{"formula": "α-cristobalite SiO2(101) with 4.9 single silanols per nm²", "case": "band of the O-H stretch of weakly hydrogen-bonded OH bonded to Si (the higher in wavenumber of 2 such; 2 modes per cell) at the reacting site before the step O-H* + Si(nPr)Cl3 → O-SiCl3* + C3H8, 1.6 nm² cell", "xc": "GGA-PBEsol", "remark": "such values missed their lab check in r2SCAN+rVV10", "harmonic wavenumber (intensity-weighted mean) [cm-1]": 3588}